First-principles data

* Hf4Al3 in P6/mmm, r2SCAN-relaxed structure: PBEsol + Boltzmann transport with a constant mean free path (remark: the same calculation in r2SCAN missed its lab check; the mean Hall coefficient's sign depends on the scattering that is assumed; so anisotropic that a polycrystal's value can lie far from the mean) weak-field ordinary Hall coefficient at 295 K with the magnetic field along the a axis 3.21 ×10⁻¹⁰ m³/C, weak-field ordinary Hall constant at 295 K for a c-axis field (positive if hole-like) -0.535 ×10⁻¹⁰ m³/C, low-field ordinary Hall constant at 295 K, averaged over field directions (positive if hole-like) 1.96 ×10⁻¹⁰ m³/C
* diffusion of the interstitial H in bulk diamond-cubic Si, charge +1: HSE06 hybrid DFT (remark: not checked against measurements; no finite-size charge correction) barrier to migration 0.50 eV
* elementary step Ru(CH2CHCHCH2)* + O* → Ru(CH2CHCHCH)* + OH* on Ru(0001): harmonic transition-state theory on optB88-vdW//rev-vdW-DF2 (remark: the same calculation in rev-vdW-DF2 missed its lab check on barriers) log10 of the forward rate coefficient in s⁻¹ per surface site at 200 °C, for unit coverages of the reactants -1.9, log10 of the forward rate coefficient in s⁻¹ per surface site at 300 °C, for unit coverages of the reactants 0.8, log10 of the forward rate coefficient in s⁻¹ per surface site at 400 °C, for unit coverages of the reactants 2.7, log₁₀(k_−1/s⁻¹), reverse step, per site with θ = 1 for each reacting adsorbate, T = 300 °C 4.3
* hafnium mononitride (HfN) in Fm-3m, C randomly substituted for N, c = 12.0/100 per lattice site, or 24% relative to N sites only: GGA-PBEsol N(E_F) 0.27 states/(eV atom)
* WO3 (amorphous, OH: 4.1 nm⁻², W native oxide model) vs SiO2 (amorphous, OH: 4.1 nm⁻²), initial uptake of tricarbonyl(trimethylenemethane)ruthenium after the inhibitor trimethoxy(propyl)silane (100 Pa; a full layer wherever it stays), gas-phase precursor at a pressure of 10 Pa: transition-state theory on r2SCAN+rVV10 (no better than guessing on published processes) (remark: this method missed its lab check on sticking probabilities; first steps on ideal surfaces, not a film's selectivity; one patch of a glass that a learned potential made; the reference surface relaxed to a lower form; the slab has a lower form; this approach missed its lab check on selectivity; uptake on oxidised W is rough) log10(rate on oxidised W / rate on SiO2) at 150 °C -7.3
* B-B bond scission in adsorbed B2 to give 2 B* on Ir(211): optB88-vdW//rev-vdW-DF2 (remark: not checked against measurements) ΔE_r (each adsorbed species calculated separately) -1.07 eV
* am-InGaZnO4, O atom (neighbours Zn at 1.86 Å (which has 3 O), Ga at 1.87 Å (4 O), Ga at 1.91 Å (4 O); 2.46 Å from the defect) at an O vacancy (charge 0; the missing O was bonded to 2 Ga and 2 Zn; nearest metals Ga at 1.4 Å, Zn at 1.6 Å, Zn at 2.3 Å, Ga at 2.4 Å and Zn at 3.5 Å): LAK ΔSCF on r2SCAN geometries (remark: not checked against measurements; a learned potential made the glass) O 1s core-level binding energy shift relative to the O average in the defect-free film 0.95 eV
* Si–O bond cleavage in Si(OH)3-OZr(OH)3 (zirconium silicate cluster model) by HF with H3O⁺ in aqueous solution, microsolvated by 3 additional H2O, c(preassociated etchant) = 1 mol/L, associative path: LC-ωPBE-D3(BJ)/SMD//B3LYP-D4 (remark: this method missed its lab check; includes the metal's uptake of water; the metal may hold too few waters; forms with a further bridge, which can be much lower, were left out) ΔG_RC relative to isolated reactants (T = 25 °C) -77.7 kJ mol⁻¹, Gibbs free energy of the first transition state (Si-F bond formation) relative to the separated reactants at 25 °C -35.0 kJ mol⁻¹, relative free energy ΔG of the adduct IM1 at 25 °C (separated reactants taken as zero) -46.9 kJ mol⁻¹, free energy of the second transition state (3 hydrogen transfers) with respect to the isolated reactants at 25 °C -29.5 kJ mol⁻¹, Gibbs energy ΔG of the 2nd intermediate (addition complex) relative to the infinitely separated reactants at 25 °C -58.9 kJ mol⁻¹, Gibbs free energy of TS3 (Si-O bond cleavage) relative to the separated reactants at 25 °C -32.4 kJ mol⁻¹
* I_Al defect 2.1 Å beneath the Al/Ni-terminated (110) surface of NiAl: rev-vdW-DF2 (remark: this method missed its lab check on pure metals) substitution energy of I for Al (I referenced to gas-phase HI minus ½ H2, Al to solid Al) 4.08 eV, energy of the impurity at this site relative to the same kind of site 4.2 Å deep (negative means more stable here) -0.30 eV
* amorphous SiO2 surface at a coverage of 4.1 OH per nm², Ti atom (bonded to 4 I, and to 2 O of the surface) of intact adsorbed TiI4, adsorbate coverage of 0.69 per nm²: HSE06 ΔSCF on r2SCAN+rVV10 geometries (remark: its lab check passed, but had no case like this; one small patch, and a learned potential made the glass; the surface is metastable, as it has a lower form; its calibration, in a metal, may not carry over; less sure for a transition metal in a compound) binding energy E_b of the titanium 2p3/2 level with respect to the vacuum level of the surface without adsorbates (calibrated to one measured line) 462.47 eV
* a-HfO2 with a surface OH coverage of 6.7 per nm², tricarbonyl(trimethylenemethane)ruthenium adsorbed on a full inhibitor layer of bis(dimethylamino)dimethylsilane (bound by SiMe2(NMe2)2 + H* → SiC4H12N* + C2H7N; 1.7 per nm²), less one molecule per cell,, surface cell area 1.19 nm²: r2SCAN+rVV10 (remark: one patch of a glass that a learned potential made) shortest adsorbate–surface O–Hf distance (O of the adsorbate, Hf of the surface) 2.67 Å, elevation of the precursor's Ru above the highest non-hydrogen atom of the undisturbed layer -1.5 Å, total Bader charge of the adsorbed molecule -0.02 e
* β-Si3N4 in P63/m, O on N's site, charge -2, spin 1/2, on the N site with 3 Si at a mean 1.74 Å, about C1 symmetry, nucleus: Si with 4 N at 1.71 to 1.74 Å, 5.1 Å from the atom with the most spin: PBEsol on HSE06 geometries (remark: this charge is never the stable one; the isotropic part lacks core polarization) isotropic ²⁹Si hyperfine parameter A_iso -34.1 MHz, b(²⁹Si) (A∥ = a + 2b) -1.51 MHz